Simulation summary

the dissociation of adsorbed H2O into adsorbed OH and H on Mo(110) was studied in rev-vdW-DF2 (remark: this method missed its lab check), where its forward barrier E_a,fwd, referenced to the adsorbed reactant equals 0.37 eV and its transition-state level on the energy profile, with the gas-phase reactant as zero equals -0.31 eV.

the dissociation of adsorbed CH2CHCCH2O into adsorbed CHCHCCH2O and H on Ru(10-11) was studied in r2SCAN+rVV10//rev-vdW-DF2 (remark: the same calculation in rev-vdW-DF2 missed its lab check), where its forward barrier E_a,fwd, referenced to the adsorbed reactant equals 0.28 eV.

the BO(a) → B(a) + O(a) dissociation step on the Ir(111) facet was studied in optB88-vdW//rev-vdW-DF2 (remark: the same calculation in rev-vdW-DF2 missed its lab check), where its forward barrier E_a,fwd, referenced to the adsorbed reactant equals 2.29 eV.